180° domain wall of (010) orientation in Hf0.875Ti0.125O2 in its polar orthorhombic Pca2_1 structure, inverted tetragonal order, polar layers lined up across the wall, wall region of Pbca type, single disorder realization, 168 sites by r²SCAN+rVV10 -> average bond length of Hf in the domain interior 2.140 Å, average bond length of Ti in the domain interior 2.073 Å, mean bond length of Hf at the wall 2.140 Å
the 180° domain wall on (010) in polar orthorhombic (Pca21) HfO2, with the tetragonal pattern kept and the polar layers in register, strained across the polar axis by -3% along a and 0% along b by r²SCAN+rVV10 -> average bond length of Hf in the domain interior 2.129 Å, mean bond length of Hf at the wall 2.201 Å, average bond distance around Hf in the transition state of domain-wall migration 2.163 Å
180° domain wall of (010) orientation in Zr0.75Hf0.25O2 in its polar orthorhombic Pca2_1 structure, with the tetragonal pattern kept and the polar layers in register, cations ordered with one Hf in each 12-atom cell by r²SCAN+rVV10 -> average bond length of Hf in the domain interior 2.144 Å, average bond length of Zr in the domain interior 2.160 Å, mean bond length of Hf at the wall 2.157 Å, mean bond length of Zr at the wall 2.179 Å, average bond distance around Zr in the transition state of domain-wall migration 2.191 Å, average bond distance around Hf in the transition state of domain-wall migration 2.175 Å
180° domain wall of (010) orientation in Hf0.5Zr0.5O2 in its polar orthorhombic Pca2_1 structure, with the tetragonal pattern kept and the polar layers shifted by half a cell, cations ordered in planes that alternate along c, at -3% biaxial strain across the polar axis by r²SCAN+rVV10 -> average bond length of Hf in the domain interior 2.118 Å, average bond length of Zr in the domain interior 2.134 Å, mean bond length of Hf at the wall 2.151 Å, mean bond length of Zr at the wall 2.167 Å, average bond distance around Hf in the transition state of domain-wall migration 2.180 Å, average bond distance around Zr in the transition state of domain-wall migration 2.207 Å
180° domain wall of (110) orientation in Hf0.75Zr0.25O2 in its polar orthorhombic Pca2_1 structure, with the tetragonal pattern kept and the polar layers in register, cations ordered with one Zr in each 12-atom cell by r²SCAN+rVV10 -> average bond length of Hf in the domain interior 2.144 Å, average bond length of Zr in the domain interior 2.159 Å, mean bond length of Hf at the wall 2.162 Å, mean bond length of Zr at the wall 2.220 Å, average bond distance around Zr in the transition state of domain-wall migration 2.208 Å, average bond distance around Hf in the transition state of domain-wall migration 2.184 Å
180° domain wall of (010) orientation in Hf0.911Si0.089O2 in its polar orthorhombic Pca2_1 structure, inverted tetragonal order, polar layers lined up across the wall, wall region of Pbca type, single disorder realization, 168 sites by r²SCAN+rVV10 -> average bond length of Hf in the domain interior 2.146 Å, average bond length of Si in the domain interior 1.745 Å, mean bond length of Hf at the wall 2.146 Å
anatase-type TiO2 with Hf occupying 4 of the Ti sites in 8 formula units, space group P21, single quasi-random configuration, relaxed stress-free cell by r²SCAN+rVV10 (remark: not checked against measurements) -> ⟨Hf–X⟩ bond length 2.058 Å, shortest Hf–ligand distance 2.010 Å, Hf-site ECoN 5.9, maximum hafnium offset with respect to its site in the ideal structure 0.12 Å, ⟨Ti–X⟩ bond length 1.961 Å, shortest Ti–ligand distance 1.901 Å
the 180° domain wall on (010) in polar orthorhombic (Pca21) Hf0.917Y0.042Nb0.042O2, with the tetragonal pattern kept and the polar layers in register, one random arrangement of 216 sites by r²SCAN+rVV10 -> average bond length of Hf in the domain interior 2.146 Å, average bond length of Y in the domain interior 2.270 Å, average bond length of Nb in the domain interior 2.070 Å, mean bond length of Hf at the wall 2.162 Å, mean bond length of Nb at the wall 2.009 Å